At the PBEsol on r2SCAN geometries level, B substituted at the Ta position in non-crystalline Ta₄N₅ (mean over sites) (remark: not checked against measurements; a learned potential made the glass; some hops don't start from their lowest state; sites were chosen for an easy hop of the host's atom) shows a barrier to hop into a neighbouring Ta vacancy of 0.97 eV.
At the PBEsol on r2SCAN geometries level, Na substituted at the Ta position in non-crystalline Ta₅₀Si₂₀N₃₀ (mean over sites) (remark: not checked against measurements; a learned potential made the glass; only 2 sites gave a value; sites were chosen for an easy hop of the host's atom) shows a barrier to hop into a neighbouring Ta vacancy of 0.45 eV and an activation energy of the vacancy hop relative to Ta's own (barrier difference less binding) of -1.69 eV.